A (10-10)-oriented film of BaCa3Pd (thickness ≈ 14 Å, indices referred to the ordered cell, Sr substituted for the outermost Ba) was studied in DFT (PBEsol), where its density of states within about 0.2 eV of the Fermi energy equals 0.828 states/eV per atom.
As_Sb in Au5AgSb in No. 123 (1 out of 4) was studied in vdW-DF2, where its density of states within about 0.4 eV of the Fermi energy equals 0.358 states/eV per atom.
Within HSEsol, Ru4TaNb3C6 in No. 1 (remark: doubtful: it includes the strain energy of another functional's geometry) is found to have a mixing enthalpy with respect to C2/m Ru2Ta2C3 and C2/m Ru2Nb2C3 of -0.477 meV/atom.
a (11-20)-oriented WTiSi2C4 surface in No. 156 (7.9 Å slab) was studied in rev-vdW-DF2 (remark: doubtful: it includes the strain energy of another functional's geometry), where its surface energy per unit area equals 2.35 J m⁻².
As_W in 2H-WTe2 (1 out of 8) was studied in DFT-LDA (remark: doubtful), where its total magnetization of the cell equals 0.192 Bohr magnetons and its largest local magnetic moment (spin contribution) equals 0.035 Bohr magnetons.
Within DFT-LDA, a (010)-oriented In2AlNP2 surface in No. 44 (3.9 Å slab) is found to have an electron affinity χ of 4.00 eV.
Within DFT (PBEsol), TaRu3 in R-3m is found to have a density of states within about 0.4 eV of the Fermi energy of 1.082 states/eV per atom.
Within DFT-LDA, Ir substituting for Hf in Co2HfSi2 in I4/mmm (1 in 5) is found to have a density of states within about 0.4 eV of the Fermi energy of 0.585 states/eV per atom.
Hf2Ni2Zn3 in C2/m was studied in DFT (PBEsol), where its density of states within about 0.2 eV of the Fermi energy equals 0.561 states/eV per atom.
Within HSEsol, a (100)-oriented LaAg3Al surface in No. 107 (4.3 Å slab) (remark: doubtful) is found to have a density of states within about 0.2 eV of the Fermi energy of 0.607 states/eV per atom.
Within r2SCAN+D3(BJ), a (10-10)-oriented Al3PAs2 surface in No. 186 (10.3 Å slab) is found to have an electron affinity χ of 3.76 eV.
Within DFT (PBEsol), a (0001)-oriented TaSn2 surface in No. 180 (9.8 Å slab) is found to have a surface energy per unit area of 1.43 J m⁻².